{"compound": "Rb2ReI2Br4", "space_group": "I4/m", "method": "r2SCAN+rVV10", "largest on-site spin moment (sphere-integrated) [μB]": 1.97}